Simulation summary

When an ordered monolayer of the sulfonic acid C18H38O3S (R-SO3H → RSO3* + ½ H2, R = octadecyl) on (0001) face of bare ruthenium (molecules packed at 4.54 per nm², 2 to a cell) is calculated with optB88-vdW on rev-vdW-DF2 geometries (remark: this kind of calculation missed its lab check; such changes were mostly too negative; noisy by about 0.05 eV), the change in work function after coating (Δφ) is -2.97 eV.
We ran B3LYP-D4/C-PCM on the third intermediate in the aqueous cleavage of the Si-N bond of Si(NH2)2(OH)-NHSiH3 (a cluster model of silicon nitride) by two HF (3 further explicit waters, etchant at 1 mol/L, its parts already together, associative path; at this point: adduct) and found that its silicon–nitrogen separation along the bond to the leaving group is 1.780 Å.
We ran HSE06 on r2SCAN geometries on an O atom (bonded to 2 In and 1 Ga; 2.65 Å from the defect) at interstitial H (charge -1; as a hydroxyl; nearest metals Ga at 2.4 Å, In at 2.7 Å, In at 2.7 Å, In at 2.8 Å and In at 2.8 Å) in amorphous In-Ga-Zn-O (In:Ga:Zn = 2:1:1) (remark: such values missed their lab check; a learned potential made the glass; metals trap two of the electrons, and in HSE06 such forms are almost never as stable as charge +1) and found that its ¹⁷O quadrupole coupling constant (C_Q) is 5.39 MHz.
When Re at the coincidence interface of Mo(001) with TiN(001) (one solute atom per 0.79 nm², matched at 8:9 surface cells, rotated by 45°, TiN strained by -0.7% and -0.7%) is calculated with PBEsol (remark: not checked against measurements; an idealized interface, with no sites tried inside the TiN), the segregation energy at the most stable site, relative to a substitutional site in bulk Mo (negative = favorable segregation) is -0.64 eV.
When an H atom (neighbours In at 1.85 Å (which has 4 O), In at 2.00 Å (4 O), In at 2.39 Å (5 O); nearest O at 2.55 and 2.58 Å) at an O vacancy holding one H (charge -1; as H on metal; the missing O was bonded to 4 In; nearest metals In at 1.7 Å, In at 2.2 Å, In at 2.3 Å, In at 2.6 Å and In at 3.7 Å) in amorphous In-Ga-Zn-O (In:Ga:Zn = 5:1:6) is calculated with LAK on r2SCAN geometries (remark: such values missed their lab check, which had only other elements; a learned potential made the glass; it may ionize in a larger cell; metals trap two of the electrons, and in HSE06 such forms are almost never as stable as charge +1), the ²H C_Q is 0.056 MHz and the electric field gradient asymmetry parameter is 0.24.
When the reaction HfCl2* + F* + SiCl4(g) → HfCl3* + SiFCl3(g) at a top Hf atom (originally bonded to 5 F and 1 O) on amorphous HfO2 (6.7 F nm⁻²) (A = 1.19 nm² per surface cell) is calculated with rev-vdW-DF2//r2SCAN+rVV10 (remark: not checked against measurements; a state may be metastable; one patch of a glass that a learned potential made; the surface is metastable, as it has a lower form), the energy change on ligand uptake is -0.22 eV.
We ran rev-vdW-DF2 on the surface reaction NH2N_ads → NH2_ads + N_ads on single-crystal Cu(111) and found that its N–N separation in the transition state of the bond undergoing scission is 2.19 Å, its absolute value of the transition-state imaginary frequency, frozen slab is 259 cm⁻¹, its q_ads(TS), net Bader charge is -0.97 e and its ZPVE correction to the forward barrier height is -0.07 eV.
When pseudomorphic Co on Au(111) (1 monolayer) is calculated with r2SCAN+rVV10, the Φ is 4.59 eV, the minimum interatomic distance between the first monolayer and substrate Au is 2.62 Å, the first-layer Bader charge per atom is 0.22 e, the layer-resolved Hirshfeld spin moment per atom of the top layer, absolute value is 2.03 μB and the d-band center of the topmost atomic layer (E_F = 0) is -1.31 eV.